Computed values

DFT-r2SCAN predicts that BaSrPt (R3m) has a crystallographic density Dx of 5.50 g/cc, an energy relative to competing phases of 21 meV per atom, a cohesive energy of the solid of 3.86 eV atom⁻¹ and a density of states at the Fermi energy of 0.38 per eV per atom.
DFT-r2SCAN gives HfCo2SiC (Cmcm) a crystallographic density Dx of 9.45 g/cc, a cohesive energy of the solid of 6.12 eV atom⁻¹ and a density of states at the Fermi energy of 0.322 per eV per atom.
r²SCAN+rVV10 predicts that CsTl2TaTe4 (I-42m) has a crystallographic density Dx of 6.57 g/cc and a cohesive energy of the solid of 3.56 eV atom⁻¹.
DFT-r2SCAN predicts that Ra2Pt2SiP (P2_1) has a crystallographic density Dx of 9.30 g/cc, a cohesive energy of the solid of 4.71 eV atom⁻¹ and a density of states at the Fermi energy of 0.431 per eV per atom.
Experiment gives SrAl2 (orthorhombic, Imma) a density of 3.12 g/cm³. DFT-PBE predicts that MgCu2-type SrAl2 (Fd-3m) has a crystallographic density Dx of 3.31 g/cc, an energy relative to competing phases of 7 meV per atom, a cohesive energy of the solid of 3.08 eV atom⁻¹ and a density of states at the Fermi energy of 0.49 per eV per atom.
r²SCAN+rVV10 predicts that Ca3Sn4Se7 (I4/mmm) has a crystallographic density Dx of 5.13 g/cc and a cohesive energy of the solid of 4.05 eV atom⁻¹.
DFT-r2SCAN gives NiCu2Al4 (R-3m) a crystallographic density Dx of 5.08 g/cc, an energy relative to competing phases of 51 meV per atom, a cohesive energy of the solid of 4.17 eV atom⁻¹ and a density of states at the Fermi energy of 0.27 per eV per atom.
DFT-r2SCAN gives HfNF (Fddd) a crystallographic density Dx of 9.42 g/cc, an energy relative to competing phases of 39 meV per atom and a cohesive energy of the solid of 6.82 eV atom⁻¹.
As measured, PbCl2 (Pnma) has a cohesive energy of 191.2 kcal/mol. As measured, PbCl2 (phase not stated) has a density of 5.899 g/cm³ (273 K, prefused). r²SCAN+rVV10 gives lead dichloride (Fm-3m) a crystallographic density Dx of 5.48 g/cc, an energy relative to competing phases of 34 meV per atom and a cohesive energy of the solid of 3.34 eV atom⁻¹.
DFT-r2SCAN gives LuGe2 (Cmcm) a crystallographic density Dx of 8.88 g/cc, an energy relative to competing phases of 8 meV per atom, a cohesive energy of the solid of 4.62 eV atom⁻¹ and a density of states at the Fermi energy of 0.38 per eV per atom.
In the lab, TiB2 (P6/mmm) shows a density of 4.5 g/cm³ (hexagonal, hP3) and a cohesive energy of 1860 kJ/mol, or 6.426 eV per atom. DFT-r2SCAN predicts that AlB2-type titanium diboride (P6/mmm) has a crystallographic density Dx of 4.52 g/cc, a cohesive energy of the solid of 6.80 eV atom⁻¹ and a density of states at the Fermi energy of 0.124 per eV per atom.
DFT-r2SCAN gives TiCuAl3 (P4/mmm) a crystallographic density Dx of 4.27 g/cc, a cohesive energy of the solid of 4.25 eV atom⁻¹ and a density of states at the Fermi energy of 0.32 per eV per atom.
r²SCAN+rVV10 gives silver tetrachloropalladate(II) (Cmce) a crystallographic density Dx of 4.82 g/cc, an energy relative to competing phases of 14 meV per atom and a cohesive energy of the solid of 2.97 eV atom⁻¹.
DFT-r2SCAN predicts that NaSbF6 (Fm-3m) has a crystallographic density Dx of 2.97 g/cc and an energy relative to competing phases of 5 meV per atom.
DFT-r2SCAN gives LaRuGe (P4/nmm) a crystallographic density Dx of 7.80 g/cc, a cohesive energy of the solid of 5.45 eV atom⁻¹ and a density of states at the Fermi energy of 0.811 per eV per atom.
Experimentally, CuNi2S4 (Fd-3m) has a density of 4.76 g/cm³ (fletcherite). DFT-PBE gives CuNi2S4 (Fd-3m) a crystallographic density Dx of 4.65 g/cc, a cohesive energy of the solid of 3.93 eV atom⁻¹ and a density of states at the Fermi energy of 0.64 per eV per atom.
DFT-r2SCAN predicts that TbThAl4 (F-43m) has a crystallographic density Dx of 6.58 g/cc, an energy relative to competing phases of 35 meV per atom and a density of states at the Fermi energy of 0.30 per eV per atom.
DFT-r2SCAN predicts that SmNiBi2 (P4/nmm) has a crystallographic density Dx of 10.50 g/cc, an energy relative to competing phases of 43 meV per atom and a density of states at the Fermi energy of 0.60 per eV per atom.
When Na3ZnB5O10 (P21/c) is measured, the density is 2.668 g/cm³ (calculated from X-ray cell, X-ray diffraction). DFT-r2SCAN gives Na3ZnB5O10 (P2_1/c) a crystallographic density Dx of 2.72 g/cc, an energy relative to competing phases of -1 meV per atom and a cohesive energy of the solid of 5.79 eV atom⁻¹.
When Rb2MoO4 (I, monoclinic, C2/m) is measured, the density is 3.877 g/cm³ (X-ray powder diffraction). DFT-r2SCAN gives dirubidium molybdate (P2_1/c) a crystallographic density Dx of 3.83 g/cc, an energy relative to competing phases of 5 meV per atom and a cohesive energy of the solid of 4.91 eV atom⁻¹.
DFT-r2SCAN gives WGa4 (Im-3m) a crystallographic density Dx of 7.70 g/cc, an energy relative to competing phases of -91 meV per atom, a cohesive energy of the solid of 3.96 eV atom⁻¹ and a density of states at the Fermi energy of 0.04 per eV per atom.
DFT-r2SCAN gives Heusler LuNi2Sn (Fm-3m) a crystallographic density Dx of 10.70 g/cc, an energy relative to competing phases of 33 meV per atom, a cohesive energy of the solid of 4.70 eV atom⁻¹ and a density of states at the Fermi energy of 0.59 per eV per atom.
r²SCAN+rVV10 gives NaScTe2 (R-3m) a crystallographic density Dx of 4.72 g/cc, an energy relative to competing phases of -95 meV per atom and a cohesive energy of the solid of 3.99 eV atom⁻¹.
DFT-r2SCAN predicts that Ba5Al9H (P1) (nonmagnetic calculation) has a crystallographic density Dx of 3.94 g/cc, a cohesive energy of the solid of 3.25 eV atom⁻¹ and a density of states at the Fermi energy of 0.433 per eV per atom.